DFT results

Crystal & Symmetry & Case & Functional & Remark & Result \\
\hline
Sr2CrHfO6 & Fm-3m & Rh on the Cr site, 1 in 4 & r2SCAN & doubtful & cell parameter a 7.942 Å; average of the 6 shortest interatomic distances from the doping site 1.957 Å; relative change in mean atomic volume 0.960 % \\
ZnGa2O4 & I41/amd & Al on the Zn site, 1 in 4 & PBE & - & calculated largest energy gap near the Fermi level 2.421 eV; calculated HOMO-LUMO gap 0.000 eV \\
Ta3WN4 & P-6m2 & Bi on the W site, 1 in 4 & PBE & - & cell parameter a 2.970 Å; lattice parameter c 11.68 Å; average of the 6 shortest interatomic distances from the doping site 2.408 Å; relative change in mean atomic volume 3.301 % \\
ordered AlP0.5As0.5 (11-20) surface & R3m & 7.9 Å film & HSEsol & - & CBM depth below vacuum 4.12 eV \\